Calculated properties

r2SCAN predicts that CaHf2WO8 (#65) has a B0 of 196 GPa.
r2SCAN predicts that CuPdF4 (#7) has a B0 of 83 GPa.
r2SCAN+U predicts that MnAlTeO6 (#15) has a B0 of 165 GPa.
r2SCAN gives Ir2ZnB (#194) a B0 of 257 GPa.
r2SCAN predicts that YSn (#63) has a B0 of 70 GPa.
r2SCAN predicts that NbVMn4 (F-43m) has a B0 of 98 GPa.
r2SCAN+U predicts that Ni3OF5 (#1) has a B0 of 122 GPa.
r2SCAN+rVV10 predicts that La4SbSeS2 (#10) has a B0 of 75 GPa.
r2SCAN predicts that Ta2NiAl (#99) has a B0 of 193 GPa.
r2SCAN predicts that La3Ru2Sn3 (C2/m) has a B0 of 69 GPa.
r2SCAN predicts that ScFeRuP2 (#119) has a B0 of 193 GPa.
r2SCAN predicts that Ca6Ge2O (#14) has a B0 of 36 GPa.
r2SCAN predicts that Co8PdS8 (#225) has a B0 of 90 GPa.
r2SCAN+rVV10 predicts that Ba2AuSb (Fm-3m) has a B0 of 37 GPa.
r2SCAN gives Sc2MnGaC (#123) a B0 of 109 GPa.
r2SCAN predicts that HfZnGa2 (#123) has a B0 of 116 GPa.
r2SCAN predicts that Ti4N5 (I4/m) has a B0 of 237 GPa.
r2SCAN predicts that Cu4ZnIn (#216) has a B0 of 126 GPa.
r2SCAN gives Zr6MnBi2 (#189) a B0 of 99 GPa.
r2SCAN predicts that TiNbCr4 (F-43m) has a B0 of 228 GPa.
r2SCAN gives Ni7ZnSb2 (#139) a B0 of 153 GPa.
r2SCAN predicts that TiMoRh6 (#123) has a B0 of 275 GPa.
r2SCAN gives Ba5ZrN4F2 (#38) a B0 of 59 GPa.
r2SCAN predicts that Ta4MoC4 (#87) has a B0 of 292 GPa.